Computed values

F impurity at the Σ9 (221)[1-10] symmetric tilt grain boundary in body-centered cubic Mo, one solute atom per 0.89 nm² | DFT (PBEsol) (remark: the same calculation in r2SCAN missed its lab check) | lowest segregation energy, referenced to a substitutional site in bulk Mo (negative values favour segregation) -2.80 eV